Computed values

At the HSE level, MnS₂ (manganese disulfide) [Pa3̄] (uniaxial [111] strain of -2.25%) shows a magnetic moment of 0.33 μB/atom.
According to MACE-MPA-0 (machine-learned potential), GaLuO₃ [C2/m] (remark: without LO-TO splitting) has a highest zone-center phonon of 683 cm-1.